{"compound": "dangling bond of N3≡Si• type near the Si3N4 interface with both polar faces of Al0.25Ga0.75N", "system": "1.0 Å into the amorphous Si3N4 from interface 2, the N face, (000-1), of Al0.25Ga0.75N against Si3N4, total charge 0, reaction: Si• + H2 → Si-H + H", "method": "RPBE", "remark": "one path at one site in one model; not checked against measurements", "energy of the initial state relative to the neutral dangling bond alone and H2 in the gas [eV]": 0.49, "energy of the transition state relative to the neutral dangling bond alone and H2 in the gas [eV]": 1.13, "reaction energy from separated reactants to separated products [eV]": 0.87}
{"compound": "a Si dangling bond (backed by three Si) near the interface of SiO2 on Si(001) (model 3)", "system": "0.8 Å into the Si from interface 2, total charge 0, reaction: Si• + H2 → Si-H + H", "method": "RPBE", "remark": "one path at one site in one model; the same calculation in HSE06 missed its lab check", "energy of the initial state relative to the neutral dangling bond alone and H2 in the gas [eV]": 0.55, "reaction energy from separated reactants to separated products [eV]": 1.40}
{"compound": "a Ge dangling bond (backed by three Ge) near the interface of GeO2 on Ge(001)", "system": "1.5 Å into the Ge from interface 2, total charge 0, reaction: Ge• + H2 → Ge-H + H", "method": "LC-ωPBE", "remark": "one path at one site in one model; the released atom ends up bonded, not free; not checked against measurements", "energy of the initial state relative to the neutral dangling bond alone and H2 in the gas [eV]": 0.34, "reaction energy from separated reactants to separated products [eV]": 1.41}
{"compound": "threefold-coordinated Ge atom bonded to two Ge and one O, close to the HfO2/Ge(001) interface", "system": "0.4 Å into the Ge from interface 2, the lower (001) face of Ge against HfO2, total charge 0, reaction: Ge• + H2 → Ge-H + H", "method": "LC-ωPBE", "remark": "one path at one site in one model; the released atom ends up bonded, not free; the start is hardly a minimum; not checked against measurements", "energy of the initial state relative to the neutral dangling bond alone and H2 in the gas [eV]": 0.84}
{"compound": "C dangling bond back-bonded to three Si atoms near the Al2O3/4H-SiC(0001) interface", "system": "1.0 Å into the 4H-SiC from interface 2, the C face, (000-1), of 4H-SiC against Al2O3, total charge 0, reaction: among the atoms of C• + H2, a step that breaks C-H and Al-H and forms C-H, Al-H and Al-H", "method": "r²SCAN+rVV10", "remark": "one path at one site in one model; an end point may not be fully relaxed; the path dips below its start; the same calculation in HSE06 missed its lab check", "energy of the initial state relative to the neutral dangling bond alone and H2 in the gas [eV]": 1.30}
{"compound": "near-interface Si dangling-bond defect (two Ge neighbors, one Si neighbor) in HfO2/SiO2/strained Si0.75Ge0.25(001) (lattice-matched in plane to Si)", "system": "0.6 Å into the Si0.75Ge0.25 from interface 4, the lower (001) face of Si0.75Ge0.25 against SiO2, total charge 0, reaction: Si• + H2 → Si-H + H", "method": "RPBE", "remark": "one path at one site in one model; the released atom ends up bonded, not free; an end point may not be fully relaxed; the same calculation in HSE06 missed its lab check", "energy of the initial state relative to the neutral dangling bond alone and H2 in the gas [eV]": 0.62, "energy of the transition state relative to the neutral dangling bond alone and H2 in the gas [eV]": 1.70, "reaction energy from separated reactants to separated products [eV]": 1.49}
{"compound": "C dangling bond back-bonded to three Si atoms near the interface of SiO2 on the polar (0001) and (000-1) faces of 4H-SiC", "system": "0.8 Å into the 4H-SiC from interface 2, the C face, (000-1), of 4H-SiC against SiO2, total charge 0, reaction: C• + H2 → C-H + H", "method": "r²SCAN", "remark": "one path at one site in one model; the same calculation in HSE06 missed its lab check", "energy of the initial state relative to the neutral dangling bond alone and H2 in the gas [eV]": 0.36, "energy of the transition state relative to the neutral dangling bond alone and H2 in the gas [eV]": 0.51, "reaction energy from separated reactants to separated products [eV]": 0.25}
{"compound": "Ge dangling bond with mixed back-bonding (two Si, one Ge) near SiO2-covered relaxed Si0.25Ge0.75(001)", "system": "0.9 Å into the Si0.25Ge0.75 from interface 1, total charge 0, reaction: Ge• + H2 → Ge-H + H", "method": "r²SCAN+rVV10", "remark": "one path at one site in one model; the released atom ends up bonded, not free; the same calculation in HSE06 missed its lab check", "energy of the initial state relative to the neutral dangling bond alone and H2 in the gas [eV]": -0.10, "energy of the transition state relative to the neutral dangling bond alone and H2 in the gas [eV]": 0.56, "reaction energy from separated reactants to separated products [eV]": 1.35}
{"compound": "near-interface N dangling bond back-bonded to three Ga for SiO2 on polar GaN faces", "system": "1.0 Å into the GaN from interface 2, the N face, (000-1), of GaN against SiO2, total charge 0, reaction: N• + H2 → N-H + H", "method": "RPBE", "remark": "one path at one site in one model; the reactants have a lower arrangement; not checked against measurements", "energy of the initial state relative to the neutral dangling bond alone and H2 in the gas [eV]": 1.08}
{"compound": "Si dangling bond (Si_2Ge≡Si•) near the interface between nitrided SiO2 and Si0.75Ge0.25(110) strained to the Si lattice", "system": "0.6 Å into the Si0.75Ge0.25 from interface 1, total charge 0, reaction: Si• + H2 → Si-H + H", "method": "r²SCAN", "remark": "one path at one site in one model; the released atom ends up bonded, not free; the same calculation in HSE06 missed its lab check", "energy of the initial state relative to the neutral dangling bond alone and H2 in the gas [eV]": 0.25, "energy of the transition state relative to the neutral dangling bond alone and H2 in the gas [eV]": 1.22, "energy of the final state relative to the neutral dangling bond alone and H2 in the gas [eV]": 0.54, "reaction energy from separated reactants to separated products [eV]": 1.23}
{"compound": "near-interface Si dangling bond with one Ge and two Si back-bonds at SiO2-covered Si0.5Ge0.5(001) strained to Si", "system": "0.8 Å into the Si0.5Ge0.5 from interface 2, total charge 0, reaction: Si• + H2 → Si-H + H", "method": "r²SCAN+rVV10", "remark": "one path at one site in one model; the released atom ends up bonded, not free; the same calculation in HSE06 missed its lab check", "energy of the initial state relative to the neutral dangling bond alone and H2 in the gas [eV]": 0.17, "energy of the transition state relative to the neutral dangling bond alone and H2 in the gas [eV]": 1.20, "reaction energy from separated reactants to separated products [eV]": 1.24}
{"compound": "near-interface As dangling-bond trap with Al, Ga and In back bonds (one of each) for Al2O3 on As-terminated In0.5Ga0.5As(001)", "system": "1.1 Å into the In0.5Ga0.5As from interface 1, the upper As-terminated (001) face of In0.5Ga0.5As against Al2O3, total charge 0, reaction: As• + H2 → As-H + H", "method": "HSE", "remark": "one path at one site in one model; the released atom ends up bonded, not free; not checked against measurements", "energy of the initial state relative to the neutral dangling bond alone and H2 in the gas [eV]": 0.35, "energy of the final state relative to the neutral dangling bond alone and H2 in the gas [eV]": 0.07, "reaction energy from separated reactants to separated products [eV]": 1.73}